DFT results

Al3GaP4S12Se4 [P1], +0.5% biaxial strain in the (001) plane by r2SCAN → directionally averaged hole effective mass (harmonic mean) 0.960 m₀, strain energy 0.154 meV/atom, average in-plane stress (σxx + σyy)/2 (tensile > 0) 0.267 GPa